First-principles data

NbWO₅ (space group Pmmm)
functional: GGA-PBE
ΔHf: -2.37 eV/atom

Cd₂AuAg (space group Fm3̄m)
functional: PET-OMAD-S (machine-learned potential)
remark: without LO-TO splitting
highest optical phonon frequency at Γ: 132 cm^-1

TiAs (space group Fm-3m)
functional: GGA-PBEsol
average DOS within approximately ±0.2 eV of the Fermi level: 0.746 states/eV per atom
average vF: 4.508 10⁵ m/s
VRH shear modulus G: 68.02 GPa
E_VRH: 173.4 GPa
c11: 308.9 GPa
c12: 38.28 GPa

Na6AsPSe8 (space group P-4), -0.75% biaxial strain in the (001) plane
functional: GGA-PBE
elastic strain energy: 0.435 meV/atom
average of the two in-plane principal stresses (tension taken as positive): -0.267 GPa

Rb₃NaLi₄S₄ (space group P4̄3m)
functional: LDA
CBM effective mass: 0.35 m₀

CoNi₂Cu₂ (space group R3m), biaxially strained by +1.5% in the (0001) plane, cell otherwise fixed
functional: r²SCAN
average DOS within approximately ±0.2 eV of the Fermi level: 0.815 states/eV per atom
electron spin polarization in an energy window around EF: -60.29 %
maximum spin magnetic moment on a single atom: 2.012 μB
elastic strain energy: 7.169 meV/atom
average of the two in-plane principal stresses (tension taken as positive): 6.691 GPa

ScTlSe₂ (space group R3̄m)
functional: PET-OMat-S (machine-learned potential)
remark: without LO-TO splitting
highest optical phonon frequency at Γ: 252 cm^-1

K₃W₄O₁₂ (space group Im3̄m)
functional: PET-MAD-S 1.6 (machine-learned potential)
V/N: 12.4 A^3/atom

VNbC2 (space group P-6m2), on the lattice of TaNbC2
functional: GGA-PBE
average DOS within approximately ±0.2 eV of the Fermi level: 0.680 states/eV per atom
average vF: 3.789 10⁵ m/s

Li₂MgSb (space group P6₃/mmc)
functional: PET-MAD-S 1.6 (machine-learned potential)
lowest optical phonon frequency at Γ (imaginary shown as negative): -155.5 cm^-1

Zn4SSe2Te (space group Ama2)
functional: GGA-PBEsol
harmonic average of the effective mass of holes over crystal directions: 0.218 m₀

Pd₅AlI₂, two-dimensional structure, +1.5% in-plane uniaxial strain perpendicular to the shortest lattice vector
functional: WC
remark: doubtful
average DOS within approximately ±0.2 eV of the Fermi level: 0.336 states/eV per atom